Within transition-state theory with Eckart tunneling on ωB97M-V//ωB97X-D3(BJ), the gas-phase ligand exchange Rh(EtCp)(cod) + Al(CH3)3 → Rh(CH3)(cod) + Al(EtCp)(CH3)2 (cod: 1,5-cyclooctadiene) (remark: not checked against measurements) is found to have a common logarithm of the high-pressure limiting rate coefficient in cm³ molecule⁻¹ s⁻¹ at 100 °C of -30.5, a common logarithm of the high-pressure limiting rate coefficient in cm³ molecule⁻¹ s⁻¹ at 200 °C of -25.8, a common logarithm of the high-pressure limiting rate coefficient in cm³ molecule⁻¹ s⁻¹ at 300 °C of -23.6 and a common logarithm of the high-pressure limiting rate coefficient in cm³ molecule⁻¹ s⁻¹ at 400 °C of -22.3.
Within PBEsol ΔSCF on r²SCAN geometries, the point defect Sr_La in A-La₂O₃ (charge -1, atom: O with 3 La at 2.33 to 2.41 Å and 1 Sr at 2.44 Å, 2.4 Å from the defect) (remark: such values missed their lab check) is found to have an O 1s core-level shift relative to the same site in the perfect crystal of -0.27 eV and an O 1s core-level binding energy shift relative to the average over O sites in the perfect crystal of -0.14 eV.
Within rev-vdW-DF2 on r²SCAN+rVV10 geometries, the reaction B-C + CH3OH → B-OCH3 + H-C of one molecule with one B-C bond in amorphous SiBCN with 8 at.% H (Si₂₈B₂₄N₅₄C₈H₁₀ model) (one 1.64 Å B-C bond singled out for a low TS, attacked B center bearing 1 N and 2 C, outgoing C attached to 2 B and 2 Si with its other bonds 91°, 117° and 121° from the one that breaks) (remark: the same calculation in r2SCAN+rVV10 missed its lab check on reaction energies; the glass is a bond-switching model; this glass's gap and easiest reactions may be those of defects; the molecule splits at another bond first) is found to have a reaction energy ΔE referenced to the isolated molecule and the bare glass, negative if favorable of -1.81 eV.
Within r2SCAN, Na-substituted CdTe (F-43m, 6.25% Na occupancy on the Cd site, 9.0×10²⁰ cm⁻³) (ordered neutral dopants, r2SCAN+rVV10 lattice parameters of the pristine host, spin-orbit coupling neglected) (remark: not checked against measurements) is found to have a carrier group velocity at the Fermi surface divided by that of the pristine host band, corrected for the array's zone folding of 0.89, an unfolded-band spectral weight at kF of 88 %, a Na-derived fraction of the band at the Fermi level EF of 0.2 % and a contribution of the replaced host atom to the band at the Fermi surface before doping of 1.0 %.
The point defect Mn_Zr in monoclinic O₂Zr (total spin moment of 3 μB in the 0 charge state and 4 μB in the -1 charge state) was studied in DD-r²SCAN + one-dimensional multiphonon theory with HSE06 coupling (remark: the host also self-traps holes; from an extrapolated curve; other routes probably dominate; depends on where the coupling is taken; such values missed their lab check badly, and real capture can be far faster), where its σp (direct multiphonon, 300 K, q = -1) equals 6.7e-17 cm².
The band of the torsion of NH2 bonded to Mo (mixed with the skeletal bend at Mo bonded to two Cl, N and two O; wag of NH2 bonded to Mo; one mode per cell) at the reacting site after the step O-MoOCl3* + NH3 → O-MoOCl2(NH2)* + HCl (earlier: MoOCl4 binds at O-H and loses Cl as HCl) on hydroxylated (101) face of α-cristobalite SiO₂ with 4.9 OH nm⁻² present as single silanols (1.6 nm² per periodic cell) was studied in rev-vdW-DF2 (remark: not checked against measurements; the product may have lower forms; less sure, as it couples to atoms that were held), where its absolute IR intensity A per cell (E-field perpendicular to the surface) equals 18 km/mol.
Within a mean-field microkinetic model on rev-vdW-DF2 (worse than guessing on published processes), thermal ALD of CuAl2 on Al/Cu-terminated θ-CuAl2(101) from Cu(P(CH3)3)(acac), then Al(N(CH3)2)3, then H2 (doses: 10 Pa for 2 s then 100 Pa for 10 s then 100 Pa for 10 s, with 5 s purges, acac: acetylacetonate) (remark: this model missed its lab check; growth from the precursor alone may be false; the precursor already loosens a ligand as it lands; the model has no sink for the precursor's carbon, so any that stays limits growth; saturation is unsure, as dense layers rebuild the surface; no growth of CuAl2, with solid C favoured; that may be false, as this functional puts deposition too far uphill; the co-reactant alone keeps depositing its own metal) is found to have a net GPC (Al, 200 °C) of 0.00 atoms/nm² and a net GPC (Cu, 200 °C) of 0.0079 atoms/nm².
Within r2SCAN, migration of the Fe interstitial in CMo₂ (Pbcn) (a < c < b) is found to have a Bader charge on Fe at the saddle point of 0.07 e, a transition-state iron magnetic moment of 0 Bohr magnetons, a V_rel (saddle point) of 13.5 Å³, a minimum Fe-C distance at the transition state of 1.97 Å and a minimum Fe-Mo distance at the transition state of 2.18 Å.
the reaction in water with H₂O and Ti(OH)₃(OTiF₂(OH)) as reactants and TiF₂(OH)₂ and Ti(OH)₄ as products (1 M undissociated species in pure water, implicit solvent only) was studied in PBE0-D3(BJ)/SMD//B3LYP-D4 (remark: checked against only a few measurements), where its G(products) − G(reactants) at 25 °C equals 14.0 kJ/mol.
Within r2SCAN, an O atom (bonded to 2 In and 2 Zn; 2.48 Å from the defect) at an O vacancy holding one H (charge -1; as H on metal; the missing O was bonded to 2 In and 1 Zn; nearest metals In at 1.8 Å, In at 1.9 Å, Zn at 2.2 Å, Ga at 2.8 Å and Ga at 3.0 Å) in InGaZnO₄ with an amorphous structure (remark: such values missed their lab check; a learned potential made the glass; the structure isn't a minimum in HSE06; it may ionize in a larger cell; metals trap two of the electrons, and in HSE06 such forms are almost never as stable as charge +1) is found to have a ¹⁷O quadrupole coupling constant (C_Q) of -2.74 MHz and a quadrupole asymmetry parameter η of 0.60.
Within r²SCAN on HSE06 geometries, Al_Zr–Y_Zr in HfO₄Zr (Pc) (polar orthorhombic phase, Hf and Zr in alternate (001) planes, charge -1, spin 1/2, about C1 symmetry, nucleus: O with 1 Al at 2.00 Å, 1 Zr at 2.06 Å and 1 Hf at 2.17 Å, 2.3 Å from the atom with the most spin) (remark: this charge is never the stable one) is found to have a ¹⁷O quadrupole coupling constant of -3.21 MHz and a spin density integrated over the atom's Voronoi cell of 0.253 electrons.
Within G0W0@r²SCAN + r²SCAN+rVV10 relaxation energies, Ti on Mg's site in Mg3CdTe4 (P-43m) (an ordered alloy) (remark: spin-orbit coupling matters here, and is left out; less sure for a partly filled d or f shell; the host's gap may be too narrow; a doubtful quasiparticle; not converged with the cell's size; not checked against measurements) is found to have a trap level Et − Ev (+1/+2) of 0.93 eV.
Within HSE06 on r²SCAN+rVV10 geometries, vacancy-compensated Be-doped ZrO₂ in the antipolar Pbca structure, 3.12% Be on cation sites, 1.56% V_O on O sites (polar-phase (001) in-plane lattice, ε∥ = -2%, this phase in its lowest-energy epitaxial orientation, single quasirandom Zr₃₁BeO₆₃ supercell) (remark: not checked against measurements) is found to have a total energy relative to the ferroelectric orthorhombic (Pca2_1) film of -32.1 meV per formula unit.
Randomly distributed substitutional Ta on Hf sites in HfN (Fm3̄m) (24% of Hf sites, equivalent to 12.0 per 100 total lattice sites, no thermal vibrations, isotropic average) was studied in PBEsol + Kubo-Greenwood, where its residual electrical resistivity equals 21.0 uOhm cm and its specific residual resistivity of the defects ρ0/c equals 1.7 μΩ cm per % of sites.
Within PBE0-D3(BJ)//ωB97X-D3(BJ), the reactant-side complex in the gas-phase protolytic ligand exchange RhCl(PF₃)₂ + (CH₃)₂NNH₂ → Rh(CH₃N(CH₃)NH)(PF₃)₂ + HCl (spin singlet) (remark: not checked against measurements) is found to have a ΔH(298 K) relative to separated reactants of -158.8 kJ/mol.
Within optB88-vdW//rev-vdW-DF2, HCHO on Ru(0001) with 1.9 chd nm⁻² preadsorbed (1.59 nm² cell, chd: 1,3-cyclohexadiene) (remark: the same calculation in rev-vdW-DF2 missed its lab check on clean surfaces; the clean surface's cell may differ in width) is found to have an E_ads − E_ads(clean surface), positive if weaker of -0.10 eV.
Within HSE06, In_Hf–Nb_Hf in monoclinic HfO₂ (P2₁/c) (total magnetic moment 1 μB for q = -1 and 2 μB for q = -2, metastable configuration at q = -1) (remark: the pair isn't bound at some charges) is found to have a trap level Et − Ev (-2/-1) of 4.77 eV and a trap depth Ec − Et (-2/-1) of 0.95 eV.
An O atom (bonded to 1 In and 2 Ga at 1.83 to 2.14 Å) (the higher in coupling of 2 such) in a-InGaO (In:Ga = 1:2) (no defects, quench #8) was studied in r2SCAN (remark: such values missed their lab check; a learned potential made the glass), where its ¹⁷O quadrupole coupling constant (C_Q) equals 5.84 MHz and its quadrupole asymmetry parameter η equals 0.36.
Within r²SCAN on HSE06 geometries, Be on Si's site in 4H-SiC (P63mc) (4H polytype, charge 0, spin 1, on the hexagonal site of Si, about Cs symmetry, nucleus: Si with 4 C at 1.87 to 1.89 Å, 1.87 Å from the atom with the most spin, mean of 2 alike) (remark: the isotropic part lacks core polarization) is found to have an isotropic part of the ²⁹Si hyperfine tensor of 10.9 MHz and an A_dip(²⁹Si) (A∥ = A_iso + 2A_dip) of 0.24 MHz.
Within r²SCAN+rVV10//rev-vdW-DF2, the reaction TiCpCl3* → TiCpCl2* + Cl* on Al-terminated Al3Ti(110) precovered with 7.1 CH3 per nm² (slab cell with a surface area of 1.4 nm²) (remark: the same calculation in rev-vdW-DF2 missed its lab check on clean surfaces' barriers; an adsorbed state may be short-lived; the layer has a lower arrangement that the search missed; the saddle has no imaginary mode on a rigid slab; the program warned about an electronic state; the search may have missed a lower arrangement of the layer; the layer is metastable) is found to have an Ea from the adsorbed reactant of 0.75 eV.
Within r²SCAN+rVV10, the reaction Si-H + HBr → Si-Br + H2 of one molecule with one Si-H bond in hydrogenated amorphous silicon carbonitride (SiCN:H) with 21% H (modelled as Si46N32C26H28) (at one 1.49 Å bond picked for a low transition state, with the attacked Si bonded to H at 1.49, N at 1.77, C at 2.01 and C at 2.08 Å, and the leaving H to 1 Si) (remark: this method missed its lab check on reaction energies; the glass is a bond-switching model; this glass's gap and easiest reactions may be those of defects; the molecule splits at another bond first) is found to have a ΔGr (byproduct removed to the gas phase, T = 25 °C, pi = 1 bar for every gas) of -0.71 eV, a ΔGr (byproduct removed to the gas phase, T = 400 °C, pi = 1 bar for every gas) of -0.61 eV and a ΔGr (byproduct removed to the gas phase, T = 900 °C, pi = 1 bar for every gas) of -0.51 eV.
Within HSE06, an O vacancy with added N near the interface of amorphous SiO2 on amorphous InGaZnO4 (5.6 Å into the amorphous SiO2 from interface 1) (remark: one site in one model) is found to have a total spin magnetisation in charge state +3 of 2 Bohr magnetons, a shortest bond distance from the N atom, to a neighbouring O, charge state +3 of 1.233 Å, a partial charge of the nitrogen atom from intrinsic atomic orbitals, charge state +3 of 0.00 e and a largest local magnetic moment by Hirshfeld analysis, on N, charge state +3 of 1.23 Bohr magnetons.
Within r²SCAN on r²SCAN+rVV10 geometries, the reaction C=C + NH3 → C(NH2)-CH of one molecule with one C=C bond in a-C:H (36 at.% H, C₉₆H₅₄) (at one 1.34 Å bond picked as typical, with the attacked C bonded to 1 H and 2 C, and the double bond's other C to 3 C at angles of 117° and 126° to the bond) (remark: barely checked against measurements; the glass is a bond-switching model; probably about 0.2 eV too low, to judge by coupled cluster on molecules) is found to have a ΔE‡ (relative to the separated gas molecule and glass) of 3.53 eV and a reaction barrier measured from the molecule's most stable state beside the bond of 2.62 eV.
Within r²SCAN ΔSCF on r²SCAN+rVV10 geometries, a C atom (in a molecule with no bond to the surface; bonded to H, N and 2 C; one of 2 alike) of intact adsorbed SiH3(NiPr2) on am-Al₂O₃ with a surface OH concentration of 7.2 per nm² (coverage 0.90 × 10¹⁴ cm⁻²) (remark: its lab check passed, but had no case like this; one small patch, and a learned potential made the glass; the surface is metastable, as it has a lower form) is found to have a C 1s binding energy (referenced to the vacuum level of the adsorbate-free surface, calibrated to one measured line) of 290.91 eV.